Computed values

| formula | system | functional | remark | result |
|---|---|---|---|---|
| clean wz-ZnO(10-10) surface | C atom (in C2H6N; bonded to 3 H and N; one of 2 alike) of the adsorbed product of the step Sn(NMe2)4 → Sn(NMe2)3* + NMe2*, surface coverage 0.75 nm⁻² | r²SCAN+rVV10 | the product may have lower forms | minimum C–H bond length 1.09 Å; d_max(C–H) 1.10 Å; bond length d(C-N) 1.47 Å; height z (z = 0 at the top heavy atom of the adsorbate-free surface) 2.3 Å |
| free-standing single-layer hexagonal BN | one impact of a neutral 25 eV Ne atom, θ = 0°, impact point 0.1 Å from the uppermost B atom, impact parameter 0.10 Å to a top-level B and 1.38 Å to a top-level N, T_s = 0 K, depth positive below the highest host atom, negative above | r²SCAN molecular dynamics | one trajectory, not a mean | distance of the incident particle from the nearest target atom 0.8 fs into the simulation 3.02 Å; distance of the incident particle from the nearest target atom 5 fs into the simulation 2.37 Å; distance of the incident particle from the nearest target atom 9.3 fs into the simulation 1.74 Å; distance of the incident particle from the nearest target atom 14.5 fs into the simulation 1.11 Å; distance of the incident particle from the nearest target atom 16.4 fs into the simulation 1.05 Å; distance of the incident particle from the nearest target atom 34.2 fs into the simulation 2.59 Å |